With r2SCAN, we obtain for an O atom (bonded to 2 In and 1 Zn; 3.58 Å from the defect) at interstitial H (charge -1; as a hydroxyl; nearest metals In at 2.6 Å, Ga at 2.6 Å, Ga at 3.1 Å, In at 3.3 Å and Ga at 3.4 Å) in InGaZnO4 (amorphous, low density, 5.53 g/cm³) (remark: not checked against measurements; a learned potential made the glass; metals trap two of the electrons, and in HSE06 such forms are almost never as stable as charge +1; without the cell's charged background, about 0.2 eV higher per unit of positive charge; with the core hole its sign may differ) an initial-state O 1s core-level binding energy shift relative to the O average in the defect-free film of -0.20 eV and an O 1s BE shift (initial state only, same atom, defective minus pristine) of 0.17 eV.